AK13 predicts that the neutral point defect V_Mg (site 1 of 2) in orthorhombic Mg3NiO4 in Cmmm (32-atom cell) has a net spin moment of the cell of 6 μB and a largest spin moment on one atom of 1.445 μB.